We ran r²SCAN on monoclinic CaPtP6 (calcium platinum phosphide) [C2/m] and found that its ρ_calc is 4.195 g/cm³, its average nearest-neighbor distance is 2.338 angstrom, its lattice parameter along the a axis is 8.279 angstrom, its b-axis length is 7.784 angstrom, its c-axis lattice parameter is 6.134 angstrom and its cell angle beta (conventional cell) is 122.5 °.
We ran HSE06+D3(BJ) on ZrPtSe3Te [Cm] (at 1 GPa) and found that its calculated Eg is 0.00 eV.
We ran TASK on Ge6SnSi3C6 [Pm] (-1% biaxial strain in the (001) plane) and found that its average electron effective mass is 0.28 m_e.
When rhombohedral Ru2Te3 (ruthenium telluride) [R-3] is calculated with GGA-PBEsol, the calculated Eg is 0.00 eV.